Computed values

[rev-vdW-DF2] monoclinic RhNbSe₂Te₂ [No. 6], two-dimensional crystal, thickness 1 layer (remark: doubtful): ionization energy = 5.3 eV
[PBEsol+SOC] NaCl-type NpS, (001) surface plane, 5.4 Å thin film: work function = 3.0 eV
[r2SCAN] orthorhombic Ba₃SiCl₂ [No. 71], (100) surface plane, 4.7 Å thin film: ionization energy = 2.0 eV
[r2SCAN] cubic PdAl [No. 198], Mg substituting for Pd, 12.5% Mg doping: density of states within about 0.4 eV of the Fermi level = 0.201 states/eV per atom